Computed values

Calculations on Be₂GePbP₄ (I4̄, no. 82) with MACE-MPA-0 (machine-learned potential) yield a lowest optical phonon at the zone centre (negative if imaginary) of 83.91 cm⁻¹.

Calculations on Au₂CoSnS₄ (I4̄2m, no. 121) with GGA-PBEsol yield a lowest optical phonon at the zone centre (negative if imaginary) of 32.71 cm⁻¹.

Calculations on Zr₆Ta₃Ir₂Rh (Cmmm, no. 65) (biaxially strained by +2.25% in the (100) plane, cell otherwise fixed) with r2SCAN meta-GGA yield a lowest optical phonon at the zone centre (negative if imaginary) of -40.97 cm⁻¹.

With GGA-PBEsol, we obtain for TaVNi₆ (Cmmm, no. 65) (under uniaxial strain of +1% in the [100] direction) a lowest optical phonon at the zone centre (negative if imaginary) of 115.4 cm⁻¹.

With PET-OMat-S (machine-learned potential), we obtain for CsLaSSe (R3m, no. 160) a lowest optical phonon at the zone centre (negative if imaginary) of 49.40 cm⁻¹, a mean lattice thermal conductivity at 300 K of 1.852 W/(m K), a lattice thermal conductivity across the c axis at 300 K of 2.182 W/(m K), a lattice thermal conductivity along the c axis at 300 K of 1.192 W/(m K) and a mean lattice thermal conductivity at 300 K with a single isotope of each element of 1.858 W/(m K).

Calculations on NiAs-type SnCu (biaxially strained by +2.4% in the (101̄0) plane, cell otherwise fixed) with HSE06 hybrid DFT yield a lowest optical phonon at the zone centre (negative if imaginary) of 87.57 cm⁻¹.

With rVV10, we obtain for SeO2 (Pmc21) a lowest optical phonon at the zone centre (negative if imaginary) of 28.63 cm⁻¹.

Calculations on Ti₂InB₆ (R3̄m, no. 166) with PET-OMat-S (machine-learned potential) yield a lowest optical phonon at the zone centre (negative if imaginary) of 149.2 cm⁻¹.

With GGA-PBEsol, we obtain for CrFe₄Cu (F4̄3m, no. 216) (remark: doubtful) a lowest optical phonon at the zone centre (negative if imaginary) of 101.2 cm⁻¹.

Calculations on BeZn3Se2STe (Cm) with HSE06 hybrid DFT yield a lowest optical phonon at the zone centre (negative if imaginary) of 72.45 cm⁻¹.

With GGA-PBEsol, we obtain for BaHgSe₂ (Amm2, no. 38) (under uniaxial strain of -1% in the [100] direction) a lowest optical phonon at the zone centre (negative if imaginary) of 24.96 cm⁻¹, a mean electronic relative permittivity of 8.279 and a long-wavelength refractive index (mean over directions) of 2.877.

With PET-MAD-S 1.6 (machine-learned potential), we obtain for TiCu3S4 (I-42m) a lowest optical phonon at the zone centre (negative if imaginary) of 76.31 cm⁻¹.

Calculations on Cd₄Zn₂SeS₃Te₂ (C2, no. 5) (biaxially strained by -4.5% in the (001) plane, cell otherwise fixed) with GGA-PBEsol yield a lowest optical phonon at the zone centre (negative if imaginary) of 12.30 cm⁻¹.

With GGA-PBEsol, we obtain for YAu2In (Fm-3m) (on the lattice of ZrAu2In) a lowest optical phonon at the zone centre (negative if imaginary) of 83.83 cm⁻¹, an electron-phonon coupling constant λ of 0.576 and an electrons' mean free path at 300 K of 7.264 nm.

Calculations on CaCd₂ZnTe₄ (R3m, no. 160) with GGA-PBEsol yield a lowest optical phonon at the zone centre (negative if imaginary) of 10.86 cm⁻¹.

With SevenNet-0 (machine-learned potential), we obtain for Ga6P2As3Sb (P-4m2) (+1% biaxial strain in the (001) plane) a lowest optical phonon at the zone centre (negative if imaginary) of 41.80 cm⁻¹.